Calculated properties

ωB97M-V//ωB97X-D3(BJ) predicts that the protolysis of Ni(acac)2 by HI in the gas phase, giving Ni(acac)I and Hacac (Hacac: acetylacetone (enol), acac: acetylacetonate) (remark: this method missed its lab check on transition metals' reaction enthalpies; a ground state's spin is unsure) has a Δ$_r$H(298 K) of 10.4 kJ mol⁻¹, a ΔG$_r$ at 1 bar and 100 °C of -5.1 kJ mol⁻¹, a ΔG$_r$ at 1 bar and 200 °C of -9.4 kJ mol⁻¹, a ΔG$_r$ at 1 bar and 300 °C of -13.6 kJ mol⁻¹ and a ΔG$_r$ at 1 bar and 400 °C of -17.6 kJ mol⁻¹. rev-vdW-DF2 predicts that an ordered monolayer of the sulfonic acid C12H26O3S (R-SO3H → RSO3* + ½ H2, R = dodecyl) on bare (111)-oriented iridium surface (molecules packed at 4.49 per nm², 2 to a cell) has a number of gauche torsions along the tails, N$_g$ of 0 per cell, a mean number of adsorbate–substrate bonds of 2.5 per molecule and an average length of the bonds between the molecule's oxygen and surface iridium of 2.23 Å. r2SCAN predicts that an O atom (bonded to 3 Ga; 2.64 Å from the defect) at interstitial H (charge +1; as a hydroxyl; nearest metals Ga at 2.4 Å, Ga at 2.5 Å, Ga at 2.7 Å, Ga at 2.7 Å and In at 3.5 Å) in amorphous In-Ga oxide (In:Ga = 1:5) (remark: not checked against measurements; a learned potential made the glass; includes a lasting rearrangement of the glass; without the cell's charged background, about 0.2 eV higher per unit of positive charge; with the core hole its sign may differ) has an initial-state O 1s core-level shift (CLS) from the mean O binding energy in the defect-free film of -0.15 eV and an O 1s binding energy shift without final-state effects, relative to the same atom in the absence of the defect of -0.04 eV. r2SCAN gives O_i near the a-La$_2$O$_3$/a-SiO$_2$ interface (4.8 Å deep in a-SiO$_2$ from interface 2, 1 O + 1 Si bonded in charge state 0, 2 Si bonded in charge state -2) (remark: one site in one model; includes a wider rearrangement of the stack; the defect moves or rebonds away from this site; not converged with the cell's size; its depth differs with its charge; the same calculation in HSE06 missed its lab check) an effective electron correlation energy, U_eff, of the defect in charge state -1 of -1.95 eV. HISS gives an O vacancy with added NH near the interface of amorphous SiO$_2$ on β-Ga$_2$O$_3$(-201) (interface 1, 1.0 Å deep in β-Ga$_2$O$_3$) (remark: one site in one model; shallow levels aren't counted; the passivant doesn't stay bonded at the defect; includes a wider rearrangement of the stack; a more oxidized form may be more stable; a charge that is stable in HSE06 wasn't tried in r2SCAN) a ground-state charge q at the p-type limit (E$_F$ = VBM) of β-Ga$_2$O$_3$ of 6 e and a stable charge state at E$_F$ = CBM of β-Ga$_2$O$_3$ of 0.00 e. RPBE//r2SCAN+rVV10 gives the removal of one surface atom as InBr3(g) on Br-adsorbed InP(110) (θ = 5.4 Br/nm², initially adsorbate-free surface) (surface unit cell of 1.47 nm²) (remark: not checked against measurements; a rebuilt layer, which a real surface needn't reach; an upper bound) a lowest-energy removal cost among the sites examined, any ligands taken off the surface of 1.42 eV. PBEsol ΔSCF on r2SCAN geometries predicts that a Hf–Si defect pair (Hf$_{\mathrm{Ge}}$–Si$_{\mathrm{Ge}}$) in α-quartz GeO$_2$ (charge 0, atom: Si with 4 O at 1.61 to 1.64 Å, part of the defect) (remark: such values missed their lab check; the frozen core may make Si's shifts 10 to 20% too large) has a Si 2p XPS chemical shift vs. Si on the Ge site (q = 0) of -0.24 eV. LDA on r2SCAN+rVV10 geometries predicts that a substrate-free film of 6 cation layers cut parallel to (0001) from a wurtzite-type AlN crystal (P63mc) (2×2 periodicity, ion pairs adsorbed at 3 per 33 Å², NH$_2$⁻ on the positive side and H⁺ on the negative side) (remark: not checked against measurements; the bare film is only metastable) has a formation energy per pair of surface charges from the clean film and NH$_3$ (negative when energetically favoured) of -4.532 eV. ωB97M-V/C-PCM//B3LYP-D4 predicts that Si-O scission by HF$_2$⁻(aq) in SiF$_3$-OAl(OH)$_2$(H$_2$O) (Al silicate cluster) (3 additional explicit H₂O, etchant at 1 mol L⁻¹, associative reaction path) (remark: this method missed its lab check; the change with temperature is unreliable; another path, with a much lower barrier, may be taken instead; the metal has fewer neighbors than in many solids, so may react far more easily than its film; the metal may hold too few waters; forms with a further bridge, which can be much lower, were left out) has a per-bond log10 TST rate (rate in s⁻¹) for 1 M etchant at T = 80 °C of 6.2. r2SCAN with semicore states gives an O atom (bonded to 3 In and 1 Zn at 1.95 to 2.29 Å) in amorphous In-Ga-Zn-O (In:Ga:Zn = 1:1:2) (defect-free quenched configuration #7) (remark: such values missed their lab check; a learned potential made the glass) a C_Q (e²qQ/h) of ¹⁷O of 1.95 MHz. HSE06+rVV10 on r2SCAN+rVV10 geometries gives one Sr atom on suspended single-layer h-BN with a 21.8° tilt GB made of 5-7 rings, N-N bonded (remark: not checked against measurements) an E$_b$(top→bottom) through the sheet, referenced to the landing site of 4.70 eV and a through-sheet diffusion barrier from below, starting at the landing site of 5.41 eV. LAK on r2SCAN geometries predicts that InAs (F-43m) with Zr on 3.12% of the In sites (5.6×10²⁰ cm⁻³) (periodic array of neutral dopants, at the undoped r2SCAN+rVV10 lattice, site symmetry 222, no spin-orbit coupling) (remark: not checked against measurements; another form is close in energy, and other methods may prefer it; dopant states pin the Fermi level, so the carrier count is an estimate) has a ⟨E⟩ − E$_{VBM}$ of the lowest majority-spin Zr d conduction-band level of 1.07 eV, an onset of the lowest majority-spin Zr d-derived states in the conduction band above the VBM of 1.02 eV, a top of the lowest majority-spin Zr d level in the conduction band above the valence band edge of 1.12 eV, an occupancy of the lowest majority-spin Zr d resonance in the conduction band of 92 % and a percentage of the lowest majority-spin Zr d level in the conduction band residing on Zr of 69 %. PBE0-D3(BJ) on r2SCAN+rVV10 geometries gives the reaction Si-O + HBr → Si-Br + H-O of one molecule with one Si-O bond in amorphous Hf2Si2O5N2 (lowest found in a search over such bonds) (remark: the same calculation in r2SCAN+rVV10 missed its lab check on reaction energies; a learned potential made the glass; the search is unsure in glasses with a metal; the attacked bond doesn't fully break) an energy change on reaction, starting from the free gas and the gas-free glass (negative when favoured) of -0.13 eV. HSE06 gives interstitial H next to interstitial H in ZrSiO4 in I41/amd (charge -1, spin 1/2, about C1 symmetry, nucleus: O with 1 Si at 1.61 Å and 2 Zr at 2.18 to 2.27 Å, 2.27 Å from the atom with the most spin) (remark: this charge is never the stable one) a smallest-magnitude principal value of the ¹⁷O hyperfine tensor of 0.60 MHz, a principal component of A(¹⁷O) with the second-largest magnitude of 6.07 MHz, an oxygen-17 hyperfine interaction tensor eigenvalue farthest from zero of 6.33 MHz and a core correction A$_{1c}$ to the ¹⁷O Fermi-contact hyperfine coupling of 0.62 MHz. CCSD(T)//ωB97X-D3(BJ) gives WCl$_5$ + PH$_3$ → W(PH$_2$)Cl$_4$ + HCl (gas-phase protonolysis) (remark: the same calculation in ωB97M-V missed its lab check on transition metals' reaction enthalpies; strong spin-orbit coupling is left out) a Δ$_r$H(298 K) of 26.2 kJ mol⁻¹. transition-state theory with Eckart tunneling on PW6B95-D3(BJ)//ωB97X-D3(BJ) gives the vapor-phase abstraction reaction of Ga(C$_2$H$_5$)$_3$ with oxygen atoms producing Ga(CH$_3$CH)(C$_2$H$_5$)$_2$ and OH (remark: in ωB97M-V at 300 °C it's limited by collisions, so only an upper bound; overstated, as the saddle lies below the reactants; the pair may be trapped as a complex) a log10 k at 100 °C (high-pressure limit, k in cm³ molecule⁻¹ s⁻¹) of -9.2, a log10 k at 200 °C (high-pressure limit, k in cm³ molecule⁻¹ s⁻¹) of -9.2, a log10 k at 300 °C (high-pressure limit, k in cm³ molecule⁻¹ s⁻¹) of -9.1 and a log10 k at 400 °C (high-pressure limit, k in cm³ molecule⁻¹ s⁻¹) of -9.1.